compound; symmetry; theory; remark; E_form [eV/atom]
AlCu2Pt3Ti4; Amm2; PET-OMat-S (machine-learned potential); -; -0.6
CoCr6Mn2; Immm; MACE-MPA-0 (machine-learned potential); -; 0.1
AgAl5Se8; P-42m; WC; -; -0.8
AlCOY; P6_3mc; BEEF-vdW; doubtful: it includes the strain energy of another functional's geometry; -1.7
Rh3W; P6_3/mmc; DFT-PBEsol; -; -0.3
AlCaGaMg5; C2/c; DFT (r2SCAN); -; -0.1
HgSbP; P3m1; DFT-PBEsol; -; 0.1
C4SiTa2Zr4; C2/m; MACE-MPA-0 (machine-learned potential); -; -0.6